First-principles data

crystal & symmetry & theory & result \\
\hline
sanguite (potassium trichloridocuprate(II)) & - & r2SCAN & elastic constant (C46) 3.7 GPa \\
orthorhombic TiAg8Se6 & Pmn21, no. 31 & r2SCAN & electron density of states mass 0.27 m_e; effective density of conduction states at 300 K 3.4e+18 per cm³; distance to the next conduction band 0.46 eV; hole mass 1.0 m_e; hole density of states mass 3.8 m_e; effective density of valence states at 300 K 1.8e+20 per cm³ \\
trigonal CrYbPoO6 & P-31c, no. 163 & r2SCAN & energy above hull 154 meV/atom; cohesive energy 4.74 eV/atom; density 7.74 g/cm³; formation energy with spin-orbit coupling -1.922 eV/atom \\
monoclinic Zr5Te8 & C2/m, no. 12 & HSE06 & calculated band gap with spin-orbit coupling 0.00 eV \\
K2Mg2Si2O7 & P-31m & r2SCAN & distance to the next valence band 0.00 eV \\
Sc2GaAlC & P4/mmm & r2SCAN & plasma frequency 2.29 eV; rms Fermi velocity 5.22 ×10⁵ m/s; resistivity times mean free path 51.5 ×10⁻¹⁶ Ω m²; lowest plasma frequency 2.27 eV; highest plasma frequency 2.31 eV; resistivity times mean free path along best axis 48.3 ×10⁻¹⁶ Ω m² \\
SrZnAl & P-6m2 & r2SCAN & unscreened plasma energy of free electrons 4.75 eV; least unscreened plasma energy over polarisations 3.96 eV; lowest plasmon 11.27 eV; plasmonic quality −ε1/ε2 at 633 nm 1.3; sunlight absorbed by an opaque piece 37 %; daylight through a 10 nm film 57 % \\
tetragonal ordered Ga0.5Al0.5Bi & I-42d, no. 122 & HSE06 & calculated band gap with spin-orbit coupling 0.00 eV \\
monoclinic NiNbTaP & P21/m, no. 11 & r2SCAN & mean Bader basin volume (Ta) 14.4 Å³; mean Bader basin volume (Nb) 13.9 Å³; mean Bader basin volume (Ni) 13.1 Å³; mean Bader basin volume (P) 16.0 Å³ \\
trigonal Cr2TlKO8 & P-3, no. 147 & r²SCAN with spin–orbit coupling & valence spin splitting 0.00 meV; valence spin splitting coefficient α 0.00 eV Å; conduction spin splitting 0.00 meV; conduction spin splitting coefficient α 0.00 eV Å \\
monoclinic Bi4Pt3Rh & P2/m, no. 10 & r2SCAN & states at the Fermi level per eV per atom of its element (Rh 4d) 0.57; states at the Fermi level per eV per atom of its element (Pt 5d) 0.30; states at the Fermi level per eV per atom of its element (Bi 6s) 0.055; states at the Fermi level per eV per atom of its element (Bi 6p) 0.39 \\
cubic Cr2InTe4 & Fd-3m, no. 227 & r²SCAN+rVV10 & field gradient Vzz (In) 0.00 ×10²¹ V/m²; field gradient Vzz (Cr) -0.77 ×10²¹ V/m²; field gradient's asymmetry (Cr) 0.00; quadrupole coupling size (Cr) 2.78 MHz; highest NQR line (Cr) 1.39 MHz; field gradient Vzz (Te) 24.5 ×10²¹ V/m² \\
triclinic MnLa6Br10 & P-1, no. 2 & r²SCAN+rVV10 & volume 32.9 Å³/atom \\
monoclinic Pd2NiI6 & C2/m, no. 12 & r²SCAN+U+rVV10 & mean Bader charge (Ni) 0.75 e; mean Bader charge (Pd) 0.19 e; mean Bader charge (I) -0.19 e \\
monoclinic Y6C2O3N & C2/m, no. 12 & r2SCAN & energy of formation -2.20 eV/atom \\
orthorhombic ZnMg30CuO32 & Pmmm, no. 47 & r²SCAN+U & calculated band gap 1.81 eV \\
orthorhombic K3CrO4 (potassium chromate(V)) & Fmm2, no. 42 & r²SCAN+U & elastic constant (C44) 12.8 GPa; elastic constant (C55) 14.3 GPa; elastic constant (C66) 33.5 GPa \\
Ba11Nb6S28 & P1 & r²SCAN+rVV10 & calculated band gap 0.78 eV \\
orthorhombic HfScGe4 & Amm2, no. 38 & r2SCAN & plasma frequency 4.39 eV; rms Fermi velocity 7.19 ×10⁵ m/s; resistivity times mean free path 19.7 ×10⁻¹⁶ Ω m²; lowest plasma frequency 2.89 eV; highest plasma frequency 5.20 eV; resistivity times mean free path along best axis 14.8 ×10⁻¹⁶ Ω m² \\
cubic HgIrTi6 & Pm-3, no. 200 & r2SCAN & states at Fermi level with spin-orbit coupling 0.78 per eV per atom \\
K2MnF4 & I4/mmm & r²SCAN+U & bulk modulus 49 GPa \\
tetragonal TiSrBaO4 & I4mm, no. 107 & HSE06 & calculated band gap 3.44 eV \\
Sr2ZnSbO6 & R-3 & HSE06 & calculated band gap 0.00 eV \\
Tl3P11 & Cm & r²SCAN+rVV10 & electron mass (at 27° from the normal to the bc plane) 0.29 m_e; electron mass (at 12° from [10−1]) 1.2 m_e; electron mass (along b) 1.4 m_e \\